DFT results

Crystal; Space group; System; lab value; Method; Remark; Result
O2 Zn1; Pa-3; Li_{Zn}, 1 of 16 replaced; -; hybrid DFT (HSE06); -; computed occupied-unoccupied gap 0.000 eV
Y2O2BrI; P4mm; -; -; MS0; doubtful: it includes the strain energy of another functional's geometry; enthalpy of formation -3.09 eV atom⁻¹
Cd4 Ge1 O16 Sn5; P-1; V_{O} (q = 0) (site 7 of 8), 26 atoms per supercell, pure elements as reference; -; SevenNet-l3i5 (machine-learned potential); -; formation energy 4.04 eV
Ag5 Au1 Y6; P2/m; -; -; DFT (r2SCAN); -; enthalpy of formation -0.45 eV atom⁻¹
Cd2 Hg1 S2 Se1(100) slab; Cmc21; d_slab = 6.3 Å; -; DFT (PBEsol); -; ionization energy 5.77 eV
GaAlAsSb; R3m; (11-20) surface, 4.2 Å film; -; HSE03; doubtful: it includes the strain energy of another functional's geometry; surface energy σ 0.47 J/m²
AgSe3I; Pmna; S substituting for Se (3-fold site), 1 in 24; -; DFT (PBEsol); -; "computed largest Eg near the Fermi energy 1.284 eV; computed occupied-unoccupied gap 1.284 eV"
Pt9 Sc1 Sn2; P4/mmm; V_{Pt} (q = 0) (site 4 of 4), 24 atoms per supercell, pure elements as reference; -; DFT (PBEsol); -; formation energy 1.43 eV
Fe1 Pd1 Pt4; P4/mmm; -; -; DFT (r2SCAN); doubtful; enthalpy of formation -0.17 eV atom⁻¹
CuGa2AsSe2; Cmc21; (100) surface, 11.9 Å film; -; hybrid DFT (HSE06); -; CBM depth below vacuum 3.74 eV
As2 S6 Sn3; P-3; -; -; DFT (PBEsol); -; lowest optical phonon frequency at Γ (imaginary shown as negative) 39.26 cm⁻¹
cubic perovskite BaMoO3; Pm-3m; La substituting for Ba, 1 in 8; -; PET-OMAD-S (machine-learned potential); -; substitution energy E_sub 1.37 eV
Y3PS2; C2/m; -; -; DFT (PBEsol); -; average DOS within approximately ±0.4 eV of the Fermi level 0.354 states/eV per atom
Ge2 Ni4 Si2 Ti3; C2/m; Pd_{Ni}, 1 of 12 replaced; -; OFR2; doubtful: it includes the strain energy of another functional's geometry; substitution energy E_sub 0.36 eV
TiTaNi2Al2Si2; Pmm2; -; -; DFT (r2SCAN); -; Debye temperature from elastic wave velocities 453.9 K
AlB2-type ScB2(10-11) slab; P6/mmm; d_slab = 8.5 Å; ScB2 (P6/mmm): work function = 2.9 eV (Richardson constant 4.6, thermionic emission); DFT (r2SCAN); -; E_vac − EF 3.85 eV